compound; symmetry; case; theory; remark; C_Q(¹³⁷Ba) [MHz]
monoclinic HfO2; P21/c; Ba on Hf's site next to interstitial Cu, charge 0, spin 1/2, about C1 symmetry, nucleus: Ba with 7 O at 2.35 to 2.62 Å, part of the defect, 3.13 Å from the atom with the most spin; DD-PBE0 on HSE06 geometries; the sign means little, as η is near 1; -84.3